First-principles data

crystal & symmetry & functional & result \\
\hline
NaNbTe2 & P63/mmc & G₀W₀@r²SCAN & electrons' onset of fast impact ionisation by G0W0 2.5 eV; theoretical band gap by G0W0, as the ionisation rates use it 0.83 eV; holes' onset of fast impact ionisation by G0W0 3.3 eV; lifetime of electrons 15 eV above the conduction bottom by G0W0 0.44 fs \\
CH2BN & Pmm2 & r²SCAN+rVV10 & bulk modulus 87 GPa \\
NiCo$_2$Zr$_2$YSb$_3$ & Imm2, #44 & DFT-r2SCAN & lattice thermal conductivity in its best direction at 300 K by the Boltzmann equation in r2SCAN 12.41 W/(m K) \\
Nb$_3$RbSe$_3$ & P2$_1$/m, #11 & DFT-r2SCAN & theoretical band gap 0.00 eV \\
TaON & Pmn21 & DFT-r2SCAN & energy of formation -2.05 eV per atom \\
SnCdAgLiSe$_4$ & Pc, #7 & DFT-r2SCAN & bulk modulus 39 GPa \\
NaZn$_2$HP$_2$O$_8$ & P$\bar{1}$, #2 & r²SCAN+rVV10 & theoretical band gap 4.67 eV \\
Au$_5$Li$_3$S$_4$ & R$\bar{3}$m, #166 & HSEsol & theoretical band gap 2.42 eV \\